DFT results

gaseous InH3(NHMe2)⁻, doublet, in loosely held pieces, anion of: (dimethylamine)trihydridoindium
functional: ωB97X-D3(BJ)
remark: the ion is at best metastable
shortest d(In–H): 1.781 Å
interatomic distance d(In-N): 3.934 Å

gaseous InH3(OMe2)⁺, doublet, rearranged, cation of: (dimethyl ether)trihydridoindium
functional: ωB97X-D3(BJ)
remark: DFT may falsely share the charge between the ion's pieces
shortest d(In–H): 1.707 Å
interatomic distance d(In-O): 3.496 Å

gaseous InH2(OiPr)
functional: PBE0-D3(BJ)
shortest In-H distance, centre to ligand: 1.704 Å
upper end of the range of central In to ligand H distances: 1.715 Å
R(In-O), central atom-ligand: 1.987 Å
intrinsic atomic orbital charge on the central In: 0.83 e
central-atom In charge from Bader charge analysis: 1.32 e

gaseous InH2(OMe)⁻, doublet, anion of: dihydrido(methoxo)indium
functional: ωB97X-D3(BJ)
shortest distance from the central indium atom to a ligand hydrogen atom: 1.782 Å
maximum In–H distance (central atom to ligand): 1.794 Å
interatomic distance d(In-O): 2.096 Å
θ(H–In–H): 115 °
∠H–In–O: 104 °